First-principles data

| formula | case | theory | remark | Pd 3d5/2 core-level binding energy relative to EF (calibrated against one experimental peak) [eV] | Pd 3d5/2 binding energy shift relative to the substrate peak [eV] |
|---|---|---|---|---|---|
| bare Pd(111) | surface Pd atom (bonded to 9 Pd, and to Cl of the adsorbate; 0.1 Å above the adsorbate-free surface's top heavy atom) beside reacted SiHCl3 (split into Cl3Si (on Pd) and H (on Pd)), coverage 0.95 per nm² | RPBE ΔSCF on r2SCAN+rVV10 geometries | its lab check passed, but had no case like this; other products may be lower | 334.98 | -0.10 |